F_N substitutional defect near the Si3N4/GaN interface, polar-face model, 3.2 Å from the Si3N4/Ga-face GaN(0001) interface (interface 1), on the GaN side / TASK (remark: one site in one model; the same calculation in HSE06 missed its lab check) / thermodynamic charge transition level ε(+2/0) referenced to the GaN valence band maximum: 2.24 eV
V_Ga near the HfO2/GaN(0001) interface, interface 2: N-polar GaN(000-1) against HfO2, site 4.2 Å into GaN with 4 N neighbours / HISS (remark: one site in one model; the same calculation in HSE06 missed its lab check) / thermodynamic charge transition level ε(-1/-2) referenced to the GaN valence band maximum: 2.07 eV / thermodynamic charge transition level ε(-2/-3) referenced to the GaN valence band maximum: 2.50 eV
V_N defect in the interface region of SiO2 on GaN(1-100), 0.5 angstroms inside the GaN from interface 1, at a site with 3 Ga and 1 Si bonds / TASK (remark: one site in one model; the defect moves or rebonds away from this site; includes a wider rearrangement of the stack; the same calculation in HSE06 missed its lab check) / thermodynamic charge transition level ε(+3/+1) referenced to the GaN valence band maximum: 1.29 eV
F on N's site with added H near the interface of Al2O3 on GaN(0001), 4.7 Å from the Al2O3/Ga-face GaN(0001) interface (interface 1), on the GaN side / r²SCAN (remark: one site in one model; one charge is only metastable; its depth differs with its charge; the same calculation in HSE06 missed its lab check) / thermodynamic charge transition level ε(+2/+1) referenced to the GaN valence band maximum: -0.43 eV